Calculated properties

borosilicate glass with a 4:15 molar ratio of boron to silicon (model composition Si<sub>30</sub>B<sub>8</sub>O<sub>72</sub>), one HF molecule, at one cell's bottleneck, in a ring of 6 Si, 1 B and 7 O atoms, centred 2.13 Å from the nearest atom of the undisturbed glass, closest contact H to O 1.59 Å, at the transition state by r²SCAN+rVV10 (remark: the glass is a bond-switching model; one of the path's saddles is unconfirmed, so the barrier may be too low) → net charge of the molecule from Bader analysis -0.05 e, bond length of the molecule 0.952 Å, Δr<sub>max</sub> of the host atoms 0.50 Å, glass strain energy 0.30 eV